Calculated properties

With HSE06 hybrid DFT, we obtain for a Hf atom (bonded to 7 O at 2.05 to 2.32 Å; bonded to the added O; 3.2 Å into the amorphous HfO2 from the interface) at interstitial O (charge 0; 2.8 Å into the amorphous HfO2 from the interface) in a stack of amorphous HfO2 on amorphous In3GaZn2O8 (remark: one small model of the interface; includes a wider rearrangement of the stack; atoms move off their sites) an intrinsic-atomic-orbital (IAO) charge of Hf (ground state) of 1.58 e.